Computed values

formula & symmetry & system & theory & remark & calculated band gap E$_{g}$ [eV] & observed \\
\hline
zinc-blende GaN & F-43m & -2.4% biaxial strain in the (001) plane & r2SCANh & - & 2.92 & unstrained GaN (zincblende, F-43m): band gap 3.3 eV (0 K, direct) \\
LiNbSeO$_{6}$ & R3, rhombohedral & - & GGA-PBEsol & doubtful: two programs disagree under PBEsol & 1.62 & - \\
ordered In$_{0.4}$Ga$_{0.4}$Al$_{0.2}$N & I-4m2, tetragonal & - & r²SCAN & - & 1.23 & - \\
Rb$_{2}$PdH$_{6}$ & Fm-3m, cubic & - & sX-LDA & - & 3.72 & - \\
NiO$_{2}$F & C222$_{1}$, orthorhombic & - & rVV10+U & - & 0.00 & - \\
NaLaTi2O6 & C2/m & - & r²SCAN & - & 4.07 & - \\
Sr$_{3}$TaVO$_{8}$ & R3m, rhombohedral & same cell size and shape as Sr$_{3}$VAsO$_{8}$ & HSE & - & 5.55 & - \\
Ca2PdPt & Fm-3m & - & HSE & - & 0.00 & - \\